Calculated properties

Within G0W0@ωB97X-D3(BJ)//ωB97X-D3(BJ), gaseous NiCl2(OMe2) (name: dichloro(dimethyl ether)nickel) (remark: not checked against measurements) is found to have an ionisation energy of occupied level 31, counted from the highest, degenerate levels grouped of 22.8 eV, an ionisation energy of occupied level 32, counted from the highest, degenerate levels grouped of 24.0 eV, an ionisation energy of occupied level 33, counted from the highest, degenerate levels grouped of 24.2 eV, an ionisation energy of occupied level 34, counted from the highest, degenerate levels grouped of 24.2 eV, an ionisation energy of occupied level 35, counted from the highest, degenerate levels grouped of 24.5 eV and an ionisation energy of occupied level 36, counted from the highest, degenerate levels grouped of 33.6 eV.
Within rev-vdW-DF2, Al(EtCp)Cl adsorbed on Al/Ru-terminated RuAl(110) (remark: an adsorbate's ring lies on the surface, and has nearly left its metal; some starts fell apart, so it may be short-lived) is found to have a nearest surface Ru distance from adsorbate Al of 2.50 Å, a shortest Al(adsorbate)–Al(surface) bond length of 2.60 Å, a nearest surface Ru distance from adsorbate C of 2.23 Å, a nearest surface Al distance from adsorbate C of 2.37 Å, a length of the longest C-C bond within the adsorbed species of 1.53 Å and an Al–C bond length in the adsorbate of 2.18 Å.